DFT results

[DFT-r2SCAN] trigonal ordered Ba0.5Sr0.5PdZn (space group P-3m1): 11 component of the elastic stiffness tensor in Voigt notation = 88.5 GPa, 12 component of the elastic stiffness tensor in Voigt notation = 55.3 GPa, 13 component of the elastic stiffness tensor in Voigt notation = 33.8 GPa, 33 component of the elastic stiffness tensor in Voigt notation = 58.3 GPa, 44 component of the elastic stiffness tensor in Voigt notation = 23.5 GPa, 14 component of the elastic stiffness tensor in Voigt notation = 1.0 GPa